Simulation summary

Task: estimate the r²SCAN+rVV10 result for substitutional P on one Se site with an adjacent Se vacancy on the opposite side of free-standing monolayer 2H-WSe₂ (remark: not checked against measurements).
Answer: binding energy (positive if they attract) (between neutral defects) 0.17 eV

Q: What does HSE06 give for a single layer of 2H-MoS₂ in vacuum with two adjacent sulfur atoms missing from the same plane (remark: not checked against measurements)?
A: The binding energy (positive if they attract) (between neutral defects) is 0.05 eV.